First-principles data

r²SCAN+rVV10 run on Cl2SeZn2 (I-4m2) finished: mean electron mass within the layers = 0.28 mₑ
r²SCAN+D4 run on AsGa3Se2 (P3m1) finished: mean electron mass within the layers = 0.14 mₑ
r²SCAN+rVV10 run on InAlS3 (Cmc21) finished: mean electron mass within the layers = 0.39 mₑ
r²SCAN+rVV10 run on InGaS3 (P3m1) finished: mean electron mass within the layers = 0.18 mₑ